{"compound": "K1 Na1 O1", "space_group": "Cmmm, no. 65", "method": "optB88-vdW", "energy of mixing from K2O and Na2O in the P42/mnm structure [meV/atom]": 11.54}